Computed values

We ran rev-vdW-DF2 on the band of the W-O stretch of O bonded to Ru and W (one mode per cell) at the reacting site after the step WF6 → WF5* + F* on Ru(0001) surface with a (2×2) overlayer of O in hcp hollows at 0.25 ML coverage (simulation cell of 1.0 nm²) (remark: the product may have lower forms) and found that its mean length of the stretching bonds is 1.782 Å.
We ran HSE06 on r2SCAN geometries on an O atom (bonded to 2 In and 2 Zn; 3.20 Å from the defect) at an O vacancy (charge +2; the missing O was bonded to 2 In and 1 Zn; nearest metals In at 2.1 Å, Zn at 2.2 Å, In at 2.3 Å, Zn at 2.6 Å and Zn at 3.2 Å) in amorphous indium-zinc oxide (1:2 In:Zn) (remark: such values missed their lab check; a learned potential made the glass) and found that its quadrupole coupling C_Q of ¹⁷O is -4.42 MHz.
We ran optB88-vdW//rev-vdW-DF2 on the reaction Si2Cl6* → SiCl2SiCl3* + Cl* on Ni/Si-terminated NiSi(111) precovered with 1.9 acac per nm² (1.54 nm² cell, acac: acetylacetonate) (remark: the same calculation in rev-vdW-DF2 missed its lab check on clean surfaces' barriers) and found that its activation barrier from the adsorbed reactant is 0.86 eV and its energy of the transition state relative to the gas-phase reactant is -0.01 eV.
We ran PBEsol on r2SCAN geometries on vacancy-assisted Bi migration in cobalt disilicide [Fm-3m, no. 225] (substitutional on the Si site, paired with V_Si) (remark: the same calculation in r2SCAN missed its lab check) and found that its activation energy of diffusion at a fixed vacancy concentration is 0.31 eV.
We ran DD-PBE0 on HSE06 geometries on the Al-B pair (Al_Ga–B_Ga) in wurtzite gallium mononitride (charge +1, spin 1/2, about Cs symmetry, nucleus: Ga with 4 N at 1.93 to 2.05 Å, 5.23 Å from the atom with the most spin, mean of 2 alike) (remark: the isotropic part lacks core polarization) and found that its isotropic ⁶⁹Ga hyperfine coupling a is -7.59 MHz and its axial ⁶⁹Ga hyperfine coupling b (A∥ = a + 2b) is 1.01 MHz.
When the Ge-S pair (Ge_Si–S_O) in quartz (silicon(IV) oxide) [P3221, no. 154] (charge +1, spin 1/2, about C1 symmetry, nucleus: S with 1 Si at 2.18 Å and 1 Ge at 2.25 Å, part of the defect and with the most spin) is calculated with PBEsol on HSE06 geometries (remark: the isotropic part lacks core polarization), the isotropic ³³S hyperfine coupling a is 19.1 MHz and the axial ³³S hyperfine coupling b (A∥ = a + 2b) is 69.9 MHz.
When solute Sb atoms in Ru-Ti compound RuTi [Pm-3m, no. 221] (Δμi ≤ 0 and vacancy E_f ≥ 0 as the only bounds on the rich limits, no limits from other compounds) is calculated with r²SCAN (remark: this method missed its lab check), the equilibrium activation energy of diffusion by Ti vacancies, from its most stable site (Ru-rich) is 4.63 eV and the equilibrium activation energy of diffusion by Ti vacancies, from its most stable site (Ti-rich) is 6.77 eV.
When the RuAl(110)-supported Pt_2 cluster (bare support) (before reaction with the surface) is calculated with PBEsol (remark: the same calculation in r2SCAN+rVV10 missed its lab check), the energy of the heaped or upright form less the flat-lying form is 2.99 eV.
We ran PBEsol (partly with r2SCAN force constants) + T-matrix and Boltzmann transport on Ni on Al's site in zinc-blende AlAs [F-43m] (neutral, 3 unpaired electrons, 1e20 defects/cm³) (remark: the same calculation in r2SCAN missed its lab check; leaves out scattering by the defect's spin or reorientation) and found that its mean phonon-defect scattering rate from the force-constant change alone (0.5 THz) is 0.014 ns⁻¹, its mean phonon-defect scattering rate from the force-constant change alone (1 THz) is 0.25 ns⁻¹, its mean phonon-defect scattering rate from the force-constant change alone (1.5 THz) is 1.4 ns⁻¹, its mean phonon-defect scattering rate from the force-constant change alone (2 THz) is 4.3 ns⁻¹, its mean phonon-defect scattering rate from the force-constant change alone (3 THz) is 23 ns⁻¹ and its mean phonon-defect scattering rate from the force-constant change alone (4 THz) is 40 ns⁻¹.
We ran RPBE-D3//r2SCAN+rVV10 on EtOH adsorbed on β-Si3N4(0001) with 6.0 Cl and 6.0 NH per nm² (coverage 0.67 per nm², reacted: split into C2H5O (on Si) and HCl (with Cl from the surface, unbound), 1 O-H bond opened) (remark: not checked against measurements; other products may be lower) and found that its reactive adsorption energy from the gas (negative if exothermic) is -0.47 eV.
We ran HSE06 on a Si-for-N substitution in Al7BN8 [Cm, no. 8] (chemically ordered alloy, host site 2a with 1 B/3 Al coordination, d_avg = 1.83 Å, Δμ = 0 relative to the pure elements) (remark: an unsure finite-size correction; not checked against measurements) and found that its formation energy with Fermi level at valence band top (charge +5) is -3.65 eV.
We ran DD-r2SCAN on Hf on Al's site in θ-Al2O3 [C2/m] (on the Al site with 6 O neighbours at a mean 1.93 Å, net spin 0 μB at charge +1 and 1 μB at charge 0) and found that its transition level above valence band (+1/0) is 6.85 eV and its transition level below conduction band (+1/0) is 1.80 eV.
We ran r2SCAN-D4/SMD//B3LYP-D4 with 12 explicit outer waters on the reduction [Ni(NH3)3(H2O)3]³⁺ + e⁻ = [Ni(NH3)3(H2O)3]²⁺ in aqueous solution (remark: the method's mean absolute error on like measurements is 0.30 V) and found that its standard reduction potential vs SHE is 1.51 V.
We ran DD-PBE0 on HSE06 geometries on the Y-Zr pair (Y_Hf–Zr_Hf) in monoclinic hafnium(IV) oxide (charge 0, spin 1/2, about C1 symmetry, nucleus: Hf with 7 O at 2.04 to 2.21 Å, 2.14 Å from the atom with the most spin) (remark: the isotropic part lacks core polarization) and found that its isotropic ¹⁷⁷Hf hyperfine coupling a is -17.5 MHz and its axial ¹⁷⁷Hf hyperfine coupling b (A∥ = a + 2b) is -0.74 MHz.
We ran PBEsol on r2SCAN+rVV10 geometries on a shorted capacitor of tetragonal (P4mm) PbTiO3 (001) between Ir(001) electrodes (16 cation planes thick, ending in TiO2 below and PbO above, fcc Ir strained to fit the film, abrupt single-domain model, polarized away from the top interface) (remark: the same calculation in HSE06 missed its lab check; carriers spilled into the film in r2SCAN+rVV10, so barriers and fields reflect a pinned band edge, not the interface) and found that its electron barrier (interface that the polarization points away from) is 0.59 eV, its electron barrier (interface that the polarization points toward) is -0.47 eV, its hole barrier (interface that the polarization points away from) is 1.04 eV and its hole barrier (interface that the polarization points toward) is 2.11 eV.
We ran HSE06-D3(BJ)//r2SCAN+rVV10 on the reaction Si-H* + SiH2(NMe2)2 → Si-SiH2(NMe2)* + HNMe2 (ligand exchange on a hydrogen-ended surface) on H-saturated Si(100)-2×1 (two H per dimer, one on each Si) (simulation cell of area 1.18 nm²) (remark: its k-points omit Γ, so the gap may be too wide) and found that its lowest unoccupied level of the slab (after the step, with any gaseous product gone, relative to vacuum) is -3.12 eV.